Simulation summary

[r2SCAN+U] Y2W2O7 (C2/m) (remark: without LO-TO splitting): highest-frequency Γ mode without LO–TO splitting = 788 1/cm
[HSE] KPbIO6 (P312) (remark: without LO-TO splitting): highest-frequency Γ mode without LO–TO splitting = 706 1/cm
[r2SCANh] defect chalcopyrite ZnGa2Te4 (I-4) (remark: without LO-TO splitting): highest-frequency Γ mode without LO–TO splitting = 216 1/cm
[HSE] Bi6WO12 (R-3) (remark: without LO-TO splitting): highest-frequency Γ mode without LO–TO splitting = 843 1/cm